Computed values

Within PBEsol, Pd3MnZr4 [P4/mmm] (remark: doubtful) is found to have a shear modulus (Hill average) of 30.51 GPa, a Poisson's ratio (Hill average) of 0.407, a longitudinal speed of sound in a polycrystal of 4.685 km/s, a transverse speed of sound in a polycrystal of 1.856 km/s and an elastic Debye temperature of 242.0 K.
Co2IrTi3 [P-3m1] was studied in PBEsol, where its net magnetic moment equals 0.39 μB/atom.
Within rev-vdW-DF2, Ga6Al2Se5S3 [P3m1] (at 2 GPa) is found to have a theoretical band gap of 0.86 eV.
Within HSE06, Cr7S8 [C2/m] (remark: not the ground state) is found to have a net magnetic moment of 1.51 μB/atom.
AgCu7 [P-6m2] was studied in OFR2 (remark: doubtful: it includes the strain energy of another functional's geometry), where its formation energy equals 0.07 eV/atom.
Within optB86b-vdW, Al2Te2S3 [C2/m] (remark: doubtful) is found to have a hole mass (harmonic mean over directions) of 0.217 m_e.
BaMg6Cu2Au2 [Amm2] was studied in PBEsol, where its volume equals 20.7 Å³/atom.
NiPt9Ta2 [P4/mmm] was studied in LDA, where its net magnetic moment equals 0.04 μB/atom.